| Compound | Symmetry | System | Functional | Result |
|---|---|---|---|---|
| CdGa2GeAs4 | No. 121 | - | GGA-PBEsol | V/N 24 Å^3/atom |
| fluorite-type SiO2 | - | - | vdW-DF2 | ΔE (vs. C2/m phase) 1057 meV per atom |
| C17H22B10 | No. 2 | at 6 GPa | Hartree-Fock | theoretical min. direct gap 7.546 eV |
| Sc2TiN3 | No. 65 | - | SevenNet-0 (machine-learned potential) | highest zone-center phonon frequency of the computed cell 511.2 cm⁻¹; total energy with respect to the I4/mmm-ordered phase 8.231 meV per atom |
| C15H10Se2 | No. 2 | - | DD-r²SCANH | theoretical band gap Eg 2.6 eV |
| In9SnBi2 | No. 123 | +0.5% biaxial strain in the (001) plane | DFT-LDA | mean density of states in a window of roughly ±0.4 eV centred on EF 0.500 states/eV per atom |
| InGaAl4Sb4P2 | Cm | - | HSE06 hybrid DFT | formation energy per atom -0.3 eV/atom |
| HfRuGe | No. 62 | -0.5% biaxial strain in the (100) plane | r2SCAN meta-GGA | mean density of states in a window of roughly ±0.4 eV centred on EF 0.355 states/eV per atom; strain energy per atom 1.088 meV per atom; mean biaxial stress (tension positive) -2.005 GPa |
| Pu3Sn | No. 99 | - | HSE12s | mean density of states in a window of roughly ±0.4 eV centred on EF 0.583 states/eV per atom; largest single-site spin moment (m_max) 5.187 μB |
| KAuH2S2 | No. 6 | - | GGA-PBEsol | me* 0.24 m0 |
| Ba3FeSn2O9 | P-3m1 | +0.8% uniaxial strain along [11-20] | PET-OMat-S (machine-learned potential) | V/N 14 Å^3/atom |
| HgCdSeTe | Fmm2 | - | SOGGA | formation energy per atom -0.3 eV/atom |
| MoPt5Cu4 | No. 123 | - | EAM (force field) | K0 194 GPa |
| RbTaP2O8 | No. 12 | +1% uniaxial strain along [001] | GGA-PBEsol | theoretical min. direct gap 3.529 eV |
| Ni2CuSn | No. 225 | +3% uniaxial strain along [110] | GGA-PBEsol | mean density of states in a window of roughly ±0.2 eV centred on EF 0.564 states/eV per atom; Fermi velocity averaged over the Fermi surface 5.822 10⁵ m/s; strain energy per atom 1.097 meV per atom; longitudinal stress in uniaxial tension (+) or compression (−) 1.141 GPa |
| In5GaSb5As | No. 156 | - | r2SCAN meta-GGA | volumetric mass density 5.556 g/cm3; average nearest-neighbor distance 2.744 Å; lattice parameter a 4.538 Å; lattice parameter c 22.24 Å; ⟨dNN⟩ (Sb site, 4-fold coordination) 2.795 Å |
| Nb2Cu3Al | P63/mmc | - | MACE-MPA-0 (machine-learned potential) | Hill-averaged shear modulus GH 63.15 GPa; E_VRH 166.5 GPa; C11 235.3 GPa; C12 99.89 GPa; C13 116.8 GPa; C33 240.0 GPa |
| TaWN2 | P-6m2 | -3.6% biaxial strain in the (0001) plane | optB88-vdW | theoretical band gap Eg 0.0 eV |
| AgCu5P | No. 123 | - | DFT-LDA | mean density of states in a window of roughly ±0.2 eV centred on EF 0.326 states/eV per atom |
| Cr3Ni | No. 223 | -1% biaxial strain in the (001) plane | GGA-PBEsol | R at 589 nm 71.43 %; refractive index at 589 nm 3.421; extinction coefficient κ (λ = 589 nm) 5.325; refractive index at 193 nm 0.885; extinction coefficient κ (λ = 193 nm) 2.404 |
| C5H5Cl3Ti | P21/m | at 1.5 GPa | DFT-LDA | hole effective mass (harmonic mean over directions) 4.210 m0 |
| Ca2LuPt7P3 | No. 119 | - | optB86b-vdW | mean density of states in a window of roughly ±0.4 eV centred on EF 0.318 states/eV per atom |
| BaSrNH | No. 8 | -1% biaxial strain in the (010) plane | r2SCAN meta-GGA | V/N 21 Å^3/atom |
| Ti2Co3NiSi4 | No. 21 | - | MS1 | mean density of states in a window of roughly ±0.2 eV centred on EF 0.538 states/eV per atom |